Computed values

* Mg substituting for W at the (211) twin boundary in C11b WSi2, substituting on the most compressed W site, one solute atom per 0.85 nm²: r²SCAN (remark: not checked against measurements) solute binding energy relative to a substitutional site in bulk WSi2, negative if bound -0.51 eV